Computed values

Calculations on a free-standing (011) film of 8 cation layers cut from polar orthorhombic (Pca21) ZrO2 (polar axis c, 1×2 cell, with 1 × (F⁻ added on the positive face and O replaced by F on the negative face) per 76 Å² cell) with r2SCAN+rVV10 (remark: not checked against measurements; it may have no barrier to the lower form; only metastable) yield a cation layer 1–2 spacing (numbering from the +P face) of 1.459 angstrom, a cation layer 2–3 spacing (numbering from the +P face) of 1.954 angstrom, a cation layer 3–4 spacing (numbering from the +P face) of 1.770 angstrom, a cation layer 4–5 spacing (numbering from the +P face) of 1.849 angstrom, a cation layer 5–6 spacing (numbering from the +P face) of 1.752 angstrom and a cation layer 6–7 spacing (numbering from the +P face) of 1.956 angstrom.
Calculations on an unsupported (111) nanosheet of 5 cation layers taken from the cubic P-43m polymorph of HfO2 (at +1.5% biaxial strain, bare, held to its symmetry) with r2SCAN+rVV10 (remark: not checked against measurements; keeps its phase only while its symmetry is held) yield a cation layer 1–2 spacing (numbering from the +P face) of 2.830 angstrom, a cation layer 2–3 spacing (numbering from the +P face) of 2.878 angstrom, a cation layer 3–4 spacing (numbering from the +P face) of 2.875 angstrom and a cation layer 4–5 spacing (numbering from the +P face) of 2.826 angstrom.
With r2SCAN+rVV10, we obtain for a free-standing (101) film of 2 cation layers cut from tetragonal (P42/nmc) Hf0.5Zr0.5O2 (indexed on a 3.6 × 3.6 × 5.2 Å cell, Hf and Zr in alternate planes, with 4 H2O taken up on each face per 45 Å² cell) (remark: not checked against measurements) a separation of cation layers 1 and 2 (layer 1 outermost, mean of the two faces) of 3.061 angstrom.